Computed values

crystal  space group  functional  400–700 nm absorption cross section per volume of a sphere in water in the small-particle limit [μm²/μm³]  700–1350 nm absorption cross section per volume of a sphere in water in the small-particle limit [μm²/μm³]
Ni4PtCu15  P4/mmm  r2SCAN  18  4.4
YNi4Ag  F-43m  r2SCAN  20  4.0
trigonal CuAsSe  P-3m1, trigonal  r2SCAN  17  11
ω-Zr  -  r2SCAN  11  4.5
tetragonal Hf2Pd2Al  P4/mbm, tetragonal  r2SCAN  15  4.2
cubic Ta6InSb  Pm-3, cubic  r2SCAN  11  4.6
WRu3  P63/mmc  r2SCAN  6.6  3.4
Pd4ZnIn3  P4/mmm  r2SCAN  32  2.0
tetragonal Ba3CaAu4  P4/mmm, tetragonal  r2SCAN  31  13
ScHf2InN  P4/mmm  r2SCAN  10  6.4
ScHf2Ir9  P4/mmm  r2SCAN  12  4.5
tetragonal YCoSiN  P4/nmm, tetragonal  r2SCAN  13  9.0
C15 NpNi2  -  r2SCAN  10  3.2
hexagonal LuRh3B2  P6/mmm, hexagonal  r2SCAN  18  4.0
hexagonal Hf5In3B  P6_3/mcm, hexagonal  r2SCAN  17  5.2
monoclinic La4Pd5Cu2  P2/m, monoclinic  r2SCAN  16  7.3
tetragonal Y2Ni3IrSi4  P-4m2, tetragonal  r2SCAN  17  6.8
tetragonal SrHf2Pt2  I4/mmm, tetragonal  r2SCAN  20  7.9
La4GeTe3  Cmmm  r²SCAN+rVV10  14  14
tetragonal ZrTiCu  I4mm, tetragonal  r2SCAN  14  4.2
orthorhombic HfMoAl  Pnma, orthorhombic  r2SCAN  13  4.9
tetragonal AgCu2GeS4  I-42m, tetragonal  r2SCAN  5.2  16
orthorhombic CaMg4Ag  Pmma, orthorhombic  r2SCAN  14  3.7
NbAu2Zn  P4/mmm  r2SCAN  19  4.8
hexagonal Ag5Sb  P-62m, hexagonal  r2SCAN  18  5.2
cubic PtPS  P2_13, cubic  r2SCAN  9.8  13
monoclinic Ca8Pt2Bi  C2/m, monoclinic  r2SCAN  31  7.2
YRhAg  P63/mmc  r2SCAN  15  6.4
monoclinic Y2Mg3Ga2  C2/m, monoclinic  r2SCAN  20  6.4
monoclinic Sr2Pt2In  C2/c, monoclinic  r2SCAN  24  5.5
tetragonal Ca2MgCu3As4  P-4m2, tetragonal  r2SCAN  11  11
hexagonal YbRh3B2  P6/mmm, hexagonal  r2SCAN  16  6.0